Computed values

Crystal & Case & Method & Remark & Harmonic free energy of adsorption at 10 Pa (200 °C) [eV] & Harmonic free energy of adsorption at 10 Pa (300 °C) [eV] & Harmonic free energy of adsorption at 10 Pa (400 °C) [eV] \\
\hline
SiF2 adsorbed on Si-terminated tetragonal MoSi2(112) & - & optB88-vdW//rev-vdW-DF2 & the same calculation in rev-vdW-DF2 missed its lab check on binding energies & -0.45 & -0.19 & 0.06 \\
Al(acac)(CH$_{3}$)$_{2}$ on the Ni(111) surface & acac: acetylacetonate & r²SCAN+rVV10//rev-vdW-DF2 & the same calculation in rev-vdW-DF2 missed its lab check on binding energies; some starts fell apart, so it may be short-lived & -0.37 & -0.04 & 0.29 \\
Al(CH2CHCH2)Cl2 adsorbed on Al/Co-terminated CoAl(110) & - & RPBE//rev-vdW-DF2 & the same calculation in rev-vdW-DF2 missed its lab check on binding energies; some starts fell apart, so it may be short-lived & -0.02 & 0.28 & 0.58 \\
HCHO adsorbed on Ru(0001) & - & rev-vdW-DF2 & this method missed its lab check on binding energies & -0.10 & 0.16 & 0.42 \\
Cu(Me-amd) adsorbed on Al-terminated θ-CuAl2(001) & Me-amd: N,N'-dimethylacetamidinate & optB88-vdW//rev-vdW-DF2 & the same calculation in rev-vdW-DF2 missed its lab check on binding energies; some starts fell apart, so it may be short-lived & -2.90 & -2.58 & -2.28 \\
SiCl3CH3 adsorbed on Si-terminated C49-TiSi2(021) (axes a < c < b) & - & optB88-vdW//rev-vdW-DF2 & the same calculation in rev-vdW-DF2 missed its lab check on binding energies & 0.71 & 0.95 & 1.18 \\
MoCl$_{4}$(ads) on Mo(110) & - & RPBE//rev-vdW-DF2 & the same calculation in rev-vdW-DF2 missed its lab check on binding energies; some starts fell apart, so it may be short-lived & -2.15 & -1.86 & -1.58 \\
SiH$_{3}$F* on the Ni-terminated δ-Ni$_{2}$Si(100) surface (axes b < a < c) & - & optB88-vdW//rev-vdW-DF2 & the same calculation in rev-vdW-DF2 missed its lab check on binding energies & -0.46 & -0.21 & 0.03 \\